[HISS] C on O's site near the interface of amorphous SiO2 on amorphous InGaZnO4, 2.2 Å into the amorphous InGaZnO4 from interface 2 (remark: one site in one model; one charge is only metastable; includes a wider rearrangement of the stack; an unsure charge correction; the same calculation in HSE06 missed its lab check): transition level above valence band of amorphous InGaZnO4 (+4/+3) = 5.48 eV